Simulation summary

Formula & Symmetry & Method & Calculated Eg [eV] \\
\hline
Ba16PbMn7I48 & P-1 & r2SCAN+U+rVV10 & 3.40 \\
Bi4As2S3 & P-3m1 & HSE06 & 0.90 \\